Ta5Nb7 [Cmmm], neutral Ta vacancy (site 1 of 3), 24-atom cell
functional: DFT-LDA
density of states within about 0.4 eV of the Fermi energy: 1.345 states/eV per atom

r-TiAl₂
functional: optB88-vdW
density of states within about 0.4 eV of the Fermi energy: 0.454 states/eV per atom

Hf₃Te₂ [I4/mmm]
functional: LDA+SOC
density of states within about 0.4 eV of the Fermi energy: 0.648 states/eV per atom

Sr₂Zn₄InAl₃ [C222], gallium-for-zinc substitution (site 2 of 3), 1 in 12
functional: HSE12s
density of states within about 0.4 eV of the Fermi energy: 0.316 states/eV per atom

HfZr₂NbN₄ [I-4m2], neutral vacant hafnium site, 32-atom cell
functional: rMS-RPBEl
remark: doubtful
density of states within about 0.4 eV of the Fermi energy: 0.312 states/eV per atom

TiIrRhGa [I-4m2]
functional: hybrid DFT (HSE06)
density of states within about 0.4 eV of the Fermi energy: 0.207 states/eV per atom

Ca₂TiRh₄As₃ [P-4m2]
functional: DFT (r2SCAN)
density of states within about 0.4 eV of the Fermi energy: 0.571 states/eV per atom

YSc2GaN [P4/mmm]
functional: r2SCAN+D3(BJ)-ATM
density of states within about 0.4 eV of the Fermi energy: 0.434 states/eV per atom

L12-ordered CoPt₃, gallium-for-platinum substitution, 4.17% Ga
functional: DFT (r2SCAN)
density of states within about 0.4 eV of the Fermi energy: 0.731 states/eV per atom
spin polarization ratio near the Fermi energy: -23.87 %
total spin magnetic moment of the cell: 23.29 Bohr magnetons
max. atomic spin moment m_s: 2.233 Bohr magnetons

TiPd2 [I4/mmm], In substituting for Pd, 1 in 18
functional: r2SCAN-L
density of states within about 0.4 eV of the Fermi energy: 0.575 states/eV per atom

HfNbPtS6 [P3m1], neutral Pt-on-Nb antisite, 36-atom cell
functional: HSE06+D3(BJ)
density of states within about 0.4 eV of the Fermi energy: 0.176 states/eV per atom

NbS [P3m1]
functional: optB88-vdW
density of states within about 0.4 eV of the Fermi energy: 0.564 states/eV per atom